Calculated properties

GaCsSi3P4 (space group P21/m) by vdW-DF-cx -> magnetic moment 0.0 μB per atom